Q: What does PBE0-D3(BJ) give for gaseous CoCp(CO)(thf) (thf: tetrahydrofuran) (remark: a ground state's spin is unsure)?
A: The energy of the broken-symmetry singlet relative to the triplet is 33.6 kJ/mol.

Task: estimate the PBE0-D3(BJ) result for gaseous TaH3 (remark: spin-orbit coupling is treated only roughly).
Answer: energy of the broken-symmetry singlet relative to the triplet 25.5 kJ/mol

Q: What does ωB97M-V//PBE0-D3(BJ) give for gaseous RhCl (remark: spin-orbit coupling is treated only roughly)?
A: The energy of the broken-symmetry singlet relative to the triplet is 24.2 kJ/mol.

Q: What does PBE0-D3(BJ) give for gaseous Ni(MeCp)2?
A: The energy of the broken-symmetry singlet relative to the triplet is 38.9 kJ/mol.

Task: estimate the PBE0-D3(BJ) result for gaseous ZrBr2 (remark: a ground state's spin is unsure).
Answer: energy of the broken-symmetry singlet relative to the triplet 16.4 kJ/mol

Task: estimate the ωB97M(2)//PBE0-D3(BJ) result for gaseous Bi(OH).
Answer: energy of the broken-symmetry singlet relative to the triplet 26.4 kJ/mol

Task: estimate the PBE0-D3(BJ) result for gaseous TiEt2.
Answer: energy of the broken-symmetry singlet relative to the triplet 31.9 kJ/mol

Q: What does r2SCAN-D4//PBE0-D3(BJ) give for gaseous PtF4 (remark: spin-orbit coupling is treated only roughly)?
A: The energy of the broken-symmetry singlet relative to the triplet is 18.8 kJ/mol.

Task: estimate the r2SCAN-D4//PBE0-D3(BJ) result for gaseous ReBr5.
Answer: energy of the broken-symmetry singlet relative to the triplet 26.5 kJ/mol

Q: What does ωB97M(2)//PBE0-D3(BJ) give for gaseous Ru(mmp)2 (mmp: 1-methoxy-2-methyl-2-propoxo)?
A: The energy of the broken-symmetry singlet relative to the triplet is 6.2 kJ/mol.

Task: estimate the ωB97M-V//PBE0-D3(BJ) result for gaseous RhHF2.
Answer: energy of the broken-symmetry singlet relative to the triplet 31.2 kJ/mol

Q: What does ωB97M-V//PBE0-D3(BJ) give for gaseous NiCl2?
A: The energy of the broken-symmetry singlet relative to the triplet is 66.2 kJ/mol.

Q: What does r2SCAN-D4//PBE0-D3(BJ) give for gaseous OsO2?
A: The energy of the broken-symmetry singlet relative to the triplet is 20.5 kJ/mol.

Task: estimate the ωB97M(2)//PBE0-D3(BJ) result for gaseous MoHCl3(NCMe)2 (NCMe: acetonitrile).
Answer: energy of the broken-symmetry singlet relative to the triplet 30.9 kJ/mol

Task: estimate the ωB97M-V//PBE0-D3(BJ) result for gaseous WOI2.
Answer: energy of the broken-symmetry singlet relative to the triplet 16.0 kJ/mol

Task: estimate the ωB97M-V//PBE0-D3(BJ) result for gaseous PtF2 (remark: spin-orbit coupling is treated only roughly).
Answer: energy of the broken-symmetry singlet relative to the triplet 35.6 kJ/mol